Formula; Symmetry; Theory; Result
Zn3(AsO4)2·8H2O; C2/m; r²SCAN+rVV10; "mean Bader charge (Zn) 1.42 e; mean Bader charge (H) 0.64 e; mean Bader charge (As) 2.80 e; mean Bader charge (O) -1.25 e"
Sr3GaAs3 (strontium gallium arsenide); Pnma, no. 62; r²SCAN+rVV10; "mean Bader charge (Sr) 1.43 e; mean Bader charge (Ga) 0.49 e; mean Bader charge (As) -1.59 e"
CsTlUBr6 (cesium thallium uranium bromide); P-31c, no. 163; r²SCAN+U; "mean Bader charge (Cs) 0.89 e; mean Bader charge (Tl) 0.72 e; mean Bader charge (U) 2.27 e; mean Bader charge (Br) -0.65 e"
Mg-Pd-Zn compound Mg7Pd2Zn2; C2/m, no. 12; r²SCAN; "mean Bader charge (Mg) 1.39 e; mean Bader charge (Pd) -3.34 e; mean Bader charge (Zn) -1.53 e"
Rh-Pd compound Rh7Pd; Fm-3m, no. 225; r²SCAN; "mean Bader charge (Rh) 0.01 e; mean Bader charge (Pd) -0.04 e"
Ba3Rh7B2 (barium rhodium boride); R-3m, no. 166; r²SCAN; "mean Bader charge (Ba) 1.12 e; mean Bader charge (Rh) -0.49 e; mean Bader charge (B) 0.05 e"
Sc8C3ON3; R-3m; r²SCAN; "mean Bader charge (Sc) 1.75 e; mean Bader charge (C) -2.05 e; mean Bader charge (O) -1.47 e; mean Bader charge (N) -1.89 e"
Ca-Cu-Zn compound Ca2Cu5Zn12; R-3m, no. 166; r²SCAN; "mean Bader charge (Ca) 1.38 e; mean Bader charge (Cu) -0.25 e; mean Bader charge (Zn) -0.12 e"
Cr-Fe-Ru compound CrFeRu2; P4/mmm, no. 123; r²SCAN; "mean Bader charge (Cr) 0.80 e; mean Bader charge (Fe) 0.27 e; mean Bader charge (Ru) -0.54 e"
Cs2Th2Se5 (cesium thorium selenide); Cmce, no. 64; r²SCAN+rVV10; "mean Bader charge (Cs) 0.78 e; mean Bader charge (Th) 2.22 e; mean Bader charge (Se) -1.20 e"
Y2Fe2B2CN; P4mm; r²SCAN; "mean Bader charge (Y) 1.89 e; mean Bader charge (Fe) 0.11 e; mean Bader charge (B) 0.23 e; mean Bader charge (C) -2.33 e; mean Bader charge (N) -2.14 e"
CaZn11Ge (calcium zinc germanide); C2/m, no. 12; r²SCAN; "mean Bader charge (Ca) 1.35 e; mean Bader charge (Zn) -0.07 e; mean Bader charge (Ge) -0.58 e"
Cs4CaCd3Br12 (cesium calcium cadmium bromide); Im-3m, no. 229; r²SCAN+rVV10; "mean Bader charge (Cs) 0.87 e; mean Bader charge (Ca) 1.54 e; mean Bader charge (Cd) 1.11 e; mean Bader charge (Br) -0.70 e"
Mg-Pd-Cu compound Mg8Pd2Cu; C2/m, no. 12; r²SCAN; "mean Bader charge (Mg) 1.41 e; mean Bader charge (Pd) -3.91 e; mean Bader charge (Cu) -3.45 e"
RuSb2O6; P42/mnm, no. 136; r²SCAN; "mean Bader charge (Ru) 1.40 e; mean Bader charge (Sb) 2.94 e; mean Bader charge (O) -1.21 e"
Li3AuI4 (lithium gold iodide); Pmn21, no. 31; r²SCAN+rVV10; "mean Bader charge (Li) 0.89 e; mean Bader charge (Au) 0.04 e; mean Bader charge (I) -0.68 e"
Y-Au-Al compound Y3Au4Al4; Immm, no. 71; r²SCAN; "mean Bader charge (Y) 1.72 e; mean Bader charge (Au) -2.21 e; mean Bader charge (Al) 0.92 e"
BaLaNi2As2 (barium lanthanum nickel arsenide); P-3m1, no. 164; r²SCAN; "mean Bader charge (Ba) 1.25 e; mean Bader charge (La) 1.58 e; mean Bader charge (Ni) -0.30 e; mean Bader charge (As) -1.12 e"
NbSnSb (niobium tin antimonide); Fddd, no. 70; r²SCAN; "mean Bader charge (Nb) 0.70 e; mean Bader charge (Sn) -0.25 e; mean Bader charge (Sb) -0.45 e"
Sc-Ni-Al compound ScNi5Al4; P4/mmm, no. 123; r²SCAN; "mean Bader charge (Sc) 1.44 e; mean Bader charge (Ni) -1.77 e; mean Bader charge (Al) 1.85 e"
Mg-Pt-Zn compound MgPt2Zn2; P4/mbm, no. 127; r²SCAN; "mean Bader charge (Mg) 1.60 e; mean Bader charge (Pt) -1.24 e; mean Bader charge (Zn) 0.44 e"
PSe3Cl; P21, no. 4; r²SCAN+rVV10; "mean Bader charge (P) 0.89 e; mean Bader charge (Se) -0.11 e; mean Bader charge (Cl) -0.56 e"
Hf4AlAs (hafnium aluminum arsenide); I422, no. 97; r²SCAN; "mean Bader charge (Hf) 0.71 e; mean Bader charge (Al) -0.79 e; mean Bader charge (As) -2.07 e"
SrRh2Zn3; P6/mmm; r²SCAN; "mean Bader charge (Sr) 1.38 e; mean Bader charge (Rh) -0.80 e; mean Bader charge (Zn) 0.07 e"